At the DFT-HSE06 level, a (010) slab of La3SbS6 (space group Cmc21, orthorhombic) (Sb termination above 2 S, S and 3 La, from the bulk band edges) shows a valence band maximum below the vacuum level of 5.70 eV.
At the DFT-HSE06 level, a (110) slab of AgAlTeS (space group I212121, orthorhombic) (AgAlTe2 termination above S, from the bulk band edges) shows a valence band maximum below the vacuum level of 5.98 eV.
At the DFT-HSE06 level, the (001) surface of In3AlN4 (space group Cm) (ending in half a plane of In over N, from the bulk band edges) shows a valence band maximum below the vacuum level of 4.84 eV.
According to r2SCAN+U, the (001) surface of Sr6Co5O15 (space group C2) (ending in O over SrCo, from the bulk band edges) has a valence band maximum below the vacuum level of 4.28 eV.
According to DFT-r2SCAN, the (110) surface of Li2TiF6 (space group P42/mnm) (ending in F over 2 F, from the bulk band edges) has a valence band maximum below the vacuum level of 10.26 eV.
According to r2SCAN+rVV10, a (001) slab of diarsenic triselenide (As2Se3) (space group C2/m, monoclinic) (As termination above Se, from the bulk band edges) has a valence band maximum below the vacuum level of 4.92 eV.
At the DFT-r2SCAN level, the (20-1) surface of CuBSeS (space group Cc) (ending in Se over B, from the bulk band edges) shows a valence band maximum below the vacuum level of 4.96 eV.
According to DFT-HSE06, a (001) slab of nickel(II) selenate (NiSeO4) (space group Cmcm, orthorhombic) (a half-occupied layer of Ni termination above O, from the bulk band edges) has a valence band maximum below the vacuum level of 7.76 eV.
According to DFT-HSE06, a (010) slab of Pd2Se3 (space group Cmcm, orthorhombic) (2 Se termination above Se, from the bulk band edges) has a valence band maximum below the vacuum level of 5.45 eV.
At the r2SCAN+rVV10 level, a (101) slab of Ba2GeSb4S10 (space group P42/mbc, tetragonal) (a half-occupied layer of Ba termination above a half-occupied layer of S, a half-occupied layer of Ba and SbS, from the bulk band edges) shows a valence band maximum below the vacuum level of 4.77 eV.
According to DFT-r2SCAN, a (20-1) slab of gallium orthovanadate (GaVO4) (space group C2/m, monoclinic) (O termination above V and O, from the bulk band edges) has a valence band maximum below the vacuum level of 6.84 eV.
At the DFT-r2SCAN level, the (010) surface of arsenopyrite-type RhP2 (space group P21/c) (ending in P over Rh, from the bulk band edges) shows a valence band maximum below the vacuum level of 5.59 eV.
At the DFT-HSE06 level, a (001) slab of Ba3Al2As4 (space group Pnma, orthorhombic) (As termination above 2 Al, from the bulk band edges) shows a valence band maximum below the vacuum level of 5.04 eV.
At the DFT-r2SCAN level, the (11-20) surface of Y6MoO12 (space group R-3) (ending in Y over O, from the bulk band edges) shows a valence band maximum below the vacuum level of 4.26 eV.
At the DFT-HSE06 level, a (10-1) slab of AgV3O8 (space group P21/m, monoclinic) (a half-occupied layer of Ag termination above O, from the bulk band edges) shows a valence band maximum below the vacuum level of 6.75 eV.
At the DFT-HSE06 level, a (100) slab of Ba2BiIrO6 (space group P-1, triclinic) (a half-occupied layer of Bi termination above O, from the bulk band edges) shows a valence band maximum below the vacuum level of 3.71 eV.